BaSrTi2O6 (P4/mmm) (-0.8% biaxial strain in the (001) plane) was studied in r2SCAN, where its energy relative to the unstrained cell equals 2.056 meV/atom and its mean in-plane stress, positive in tension equals -3.081 GPa.

Within r2SCAN, tetragonal ordered Rb0.5K0.5P3 (P4/mcc, no. 124) (remark: doubtful) is found to have a hole mass (harmonic mean over directions) of 0.606 m_e.

Within PBEsol, trigonal FePtPd2 intermetallic (P3m1, no. 156) is found to have a density of states within about 0.2 eV of the Fermi level of 0.935 states/eV per atom, a mean Fermi velocity of 3.795 10⁵ m/s, a spin polarisation near the Fermi level of -1.17 % and a largest spin moment on one atom of 2.921 μB.

tetragonal CsRbK2Sr4Bi4 (I4mm, no. 107) ((001) plane strained biaxially by +1.6%) was studied in HSE06, where its onset of strong absorption (10 per μm) equals 2.084 eV, its reflectance at 589 nm equals 29.06 %, its refractive index at 589 nm equals 3.257, its extinction coefficient at 589 nm equals 0.491, its refractive index at 193 nm equals 0.987 and its extinction coefficient at 193 nm equals 1.182.

tetragonal Ti4Ru5Al intermetallic (P4/mmm, no. 123) was studied in SevenNet-l3i5 (machine-learned potential), where its volume equals 14 Å³ per atom.

Within N12, Sc2VNiO6 (P21/c) is found to have a net moment of 0.2 μB per atom.

tetragonal CoCuO4 (cobalt copper oxide) (I4_1md, no. 109) (pressure: 12 GPa) was studied in LDA, where its net moment equals 0.3 μB per atom.

Within PET-MAD-S 1.6 (machine-learned potential), monoclinic ZnPdAg3 intermetallic (Cm, no. 8) (remark: without LO-TO splitting) is found to have a top optical phonon of 180 cm⁻¹.